a-InGaZnO$_4$ (low density, 5.53 g/cc), O atom (bonded to 3 In; 3.72 Å from the defect) at interstitial H (charge -1; as a hydroxyl; nearest metals Zn at 2.4 Å, Zn at 2.4 Å, Ga at 2.5 Å, In at 2.9 Å and Ga at 2.9 Å)
functional: r²SCAN
remark: such values missed their lab check; a learned potential made the glass; metals trap two of the electrons, and in HSE06 such forms are almost never as stable as charge +1; includes a lasting rearrangement of the glass
¹⁷O quadrupolar coupling constant C_Q: 3.24 MHz
EFG asymmetry parameter η: 0.35

clean m-HfO$_2$(001), etch step Cl2(g) → Cl (on 1 Hf and 1 O) + Cl (on 2 Hf) (Cl2 breaking its Cl-Cl bond), A = 1.06 nm² per surface cell
functional: HSE06-D3(BJ)//r2SCAN+rVV10
remark: not checked against measurements; a barrierless path may exist; a higher saddle may lie on the way; the saddle covers only a later part of the step; the saddle may be that of another motion; the surface is metastable, as it has a lower form
barrier height measured from the initial state of the reaction path: 0.00 eV
saddle-point energy relative to the separated reactants: -1.55 eV
max_(i<j) (E$_j$ − E$_i$) along the reaction path: 0.00 eV

gaseous CoCp(C2H4)2⁺, doublet, cation of: (cyclopentadienyl)bis(ethylene)cobalt
functional: ωB97X-D3(BJ)
net atomic charge of cobalt in the Hirshfeld scheme: 0.20 e
Hirshfeld partial charge on the cyclopentadienyl (Cp) ligand: 0.31 e
least positive Hirshfeld charge on one ethylene ligand: 0.23 e
most positive Hirshfeld charge on one ethylene ligand: 0.26 e
Hirshfeld spin on Co: 1.03
Hirshfeld spin density on the cyclopentadienyl ligand: -0.05

an N vacancy near the interface of Si3N4 on the polar faces of GaN, 3.7 Å into the amorphous Si3N4 from interface 1, the Ga face, (0001), of GaN against Si3N4, at a site bonded to 3 Si
functional: HSE
remark: one site in one model; a metastable level; the defect moves or rebonds away from this site; includes a wider rearrangement of the stack; not converged with the cell's size; this method missed its lab check; includes rebonding
vertical CTL from q = 0 to q = +1 with respect to the GaN VBM: 0.91 eV
relaxation energy after the vertical transition from charge 0 to +1: 1.84 eV
mass-weighted structural difference between the equilibrium geometries in charge states +1 and 0: 15.4 amu^½ Å

antipolar o-ZrO$_2$ (Pbca) with 6.25% anion-site N doping compensated by V_O on 3.12% of O sites, Zr$_{32}$O$_{58}$N$_4$ periodic cell, no epitaxial constraint, relaxed lattice
functional: LDA
remark: not checked against measurements
computed electronic band gap (counting any defect levels): 3.2 eV

amorphous In-Ga oxide (In:Ga = 3:1), O atom (bonded to 2 In and 1 Ga at 1.85 to 2.17 Å), defect-free, quenched sample 1
functional: LAK on r2SCAN geometries
remark: such values missed their lab check; a learned potential made the glass
¹⁷O quadrupolar coupling constant C_Q: 4.02 MHz

wurtzite GaN with Y on 33.3% of the cation sites, (0001) film at +3% biaxial strain, one quasi-random Ga32Y16N48 cell, lowest unconstrained path found for polarization reversal in 48 formula units
functional: r2SCAN+rVV10
transition-state volume per cation: 27.47 Å3
c/a (TS): 1.480
computed electronic band gap (at the transition state): 1.7 eV

dissociation of adsorbed Si$_2$H$_6$ into adsorbed SiH$_3$SiH$_2$ and H on O-covered, Si-terminated tetragonal MoSi$_2$(112) (12.1 O nm⁻²), lateral cell area: 1.24 nm²
functional: RPBE//rev-vdW-DF2
remark: the layer has a lower arrangement that the search missed; the surface itself rearranges; may include a further rebuilding of the surface; it binds differently on the clean surface
transition-state energy relative to that on the clean surface, both referenced to the gas phase: 0.61 eV

otherwise H-terminated Si(001)-(2×1), reaction GeH4(g) → GeH3* + H* (dissociative adsorption) at the two atoms of one dimer (bare Ge and bare Ge), lateral cell area of 2.36 nm²
functional: transition-state theory on ωB97M-V//r2SCAN+rVV10 with a CCSD(T) cluster correction
remark: r2SCAN+rVV10 missed its lab check on barriers
base-10 logarithm of the rate constant (s⁻¹) at 800 °C, with the adsorbed state as the initial state: 9.0

dissociative attachment process e + CoF$_2$(NH$_2$) → F + CoF(NH$_2$)⁻ in the gas phase
functional: ωB97M-V//ωB97X-D3(BJ)
remark: not checked against measurements
thermodynamic threshold energy at 0 K: 1.85 eV

bare RuAl(110), C atom (bonded to 2 H, N and C; one of 2 alike) of intact adsorbed HNEt2, coverage 1.00 per nm²
functional: r2SCAN ΔSCF on r2SCAN+rVV10 geometries
remark: not checked against measurements; the hole is probably overscreened in this small cell
core-level C 1s binding-energy shift (relative to C bonded to 2 H, N and C in gaseous HNEt2, after adding the adsorbate-free surface's work function): -0.28 eV
final-state (screening) part of the C 1s shift (relative to C bonded to 2 H, N and C in gaseous HNEt2, after adding the adsorbate-free surface's work function): -2.10 eV

interface-adjacent O vacancy in the Al$_2$O$_3$/4H-SiC(0001) heterostructure, interface 2 between 4H-SiC (C face, (000$\bar{1}$)) and amorphous Al$_2$O$_3$, 3.1 Å into the Al$_2$O$_3$, 3 Al nearest neighbours
functional: HISS
remark: one site in one model; shallow levels aren't counted; a nearby site is lower; a lower state of another sort isn't counted; a lower structure may be missing
trap charge state in equilibrium with E$_F$ at E$_v$ of 4H-SiC: 2 e
stable charge state at the CBM of 4H-SiC: 0.00 e